compound & space group & case & theory & remark & result \\
\hline
Sr$_{4}$Bi$_{3}$SbO$_{14}$ & C2/m & - & GGA-PBEsol & - & hole effective mass (harmonic mean over directions) 1.971 m0 \\
Cd2ZnSSe2 & Cmc21 & - & r²SCAN & - & hole effective mass (harmonic mean over directions) 0.347 m0 \\
ordered ZnS$_{0.5}$Se$_{0.25}$Te$_{0.25}$ & Ama2 & - & AK13 & - & hole effective mass (harmonic mean over directions) 0.405 m0 \\
BiS2 & C2/m & +0.8% uniaxial strain along [001] & rev-vdW-DF2 & - & hole effective mass (harmonic mean over directions) 0.316 m0; energy difference ΔE with respect to the unstrained lattice 0.164 meV per atom; longitudinal stress in uniaxial tension (+) or compression (−) 0.345 GPa \\
ordered MgMo$_{0.75}$W$_{0.25}$N$_{2}$ & Imm2 & ε$_{biax}$ = -3% in the (001) plane & r²SCAN & - & hole effective mass (harmonic mean over directions) 0.361 m0; energy difference ΔE with respect to the unstrained lattice 36.09 meV per atom; average in-plane stress (tensile positive) -20.63 GPa \\
ordered Sn$_{0.5}$Ge$_{0.5}$O$_{2}$ & Cmmm & ε$_{biax}$ = +2.4% in the (100) plane & vdW-DF-C09 & - & hole effective mass (harmonic mean over directions) 1.463 m0 \\
HgGa$_{2}$Te$_{2}$Se$_{2}$ & P1 & - & r²SCAN & - & hole effective mass (harmonic mean over directions) 0.256 m0; VRH shear modulus G 18.66 GPa; modulus of elasticity (Hill average) 47.22 GPa; ν$_{VRH}$ 0.265; longitudinal acoustic velocity (polycrystalline average) 3.107 km s⁻¹ \\
GaAl$_{5}$SbAs$_{5}$ & Pmm2 & +1.5% [100]/[010] shear strain & r²SCAN & - & hole effective mass (harmonic mean over directions) 0.283 m0; energy difference ΔE with respect to the unstrained lattice 0.505 meV per atom; shear stress τ 0.452 GPa \\
SnH$_{2}$F$_{2}$ & C2/c & external pressure of 4 GPa & r²SCAN+D3(BJ) & - & hole effective mass (harmonic mean over directions) 0.724 m0 \\
cubic perovskite SrSnO$_{3}$ & - & ε$_{biax}$ = -1.5% in the (111) plane & r²SCAN & doubtful & hole effective mass (harmonic mean over directions) 1.035 m0 \\
AgAlSnSe4 & I-4 & - & SCAN & doubtful & hole effective mass (harmonic mean over directions) 0.387 m0 \\
BaCrO$_{4}$ & I4$_{1}$/a & external pressure of 5 GPa & mTASK & - & hole effective mass (harmonic mean over directions) 2.248 m0 \\
ordered In$_{0.375}$Ga$_{0.625}$Se$_{0.625}$S$_{0.375}$ & P3m1 & ε$_{biax}$ = +1.5% in the (0001) plane & r²SCAN+D3(BJ) & - & hole effective mass (harmonic mean over directions) 0.336 m0; energy difference ΔE with respect to the unstrained lattice 3.742 meV per atom; average in-plane stress (tensile positive) 1.629 GPa \\
PbReF$_{6}$ & R-3m & - & r²SCAN & doubtful & hole effective mass (harmonic mean over directions) 3.179 m0 \\
K2O8IBr & I-4m2 & - & M11-L & - & hole effective mass (harmonic mean over directions) 3.901 m0 \\
Sc$_{2}$S$_{2}$Se & R-3m & - & LDA & - & hole effective mass (harmonic mean over directions) 0.366 m0 \\